Simulation summary

Q: What does r²SCAN give for NaAlSe2 (C2) (+2.4% uniaxial strain along [010], other dimensions held)?
A: The lowest ω_opt(Γ) (< 0 if imaginary) is 49.71 cm-1, the ε∞ (isotropic average) is 2.791 and the mean long-wavelength refractive index is 1.671.

Q: What does MS1 give for tetragonal Ir₃Si (iridium silicide) (I4/mcm, no. 140)?
A: The volume is 13 A^3/atom.